First-principles data

At the DFT-LDA level, a P substitutional on O (site 3 of 3) in InMoO$_{4}$F in C2/m, monoclinic (1 in 16) (remark: doubtful: it includes the strain energy of another functional's geometry) shows a substitution energy E$_{sub}$ of 5.38 eV. According to optB86b-vdW, a Li substitutional on Sn in K2NiF4-type barium orthostannate (1 in 5) (remark: doubtful: it includes the strain energy of another functional's geometry) has a substitution energy E$_{sub}$ of 5.10 eV. According to rev-vdW-DF2, an Y substitutional on Hf (next to 2 S, 2 Se and 2 Te) in Hf$_{2}$S$_{2}$SeTe in Pm, monoclinic (1 in 8) has a substitution energy E$_{sub}$ of -0.44 eV. According to SevenNet-0 (machine-learned potential), a Re substitutional on Mo (next to 8 W) in TaW$_{3}$Mo$_{4}$ in Pmmm, orthorhombic (1 in 16) has a substitution energy E$_{sub}$ of -0.24 eV.